Computed values

tetragonal Ge₄Si in #119 by DFT (PBE) -> a-axis length 4.026 Å, length of lattice vector c 28.44 Å, theoretical density 4.591 g/cm^3, average nearest-neighbor distance 2.459 Å
Ta2Nb3N5 in P-6m2, +1.6% biaxial strain in the (0001) plane by DFT (LDA) (remark: doubtful) -> N(E) within ~0.2 eV of E_F 0.097 states/eV per atom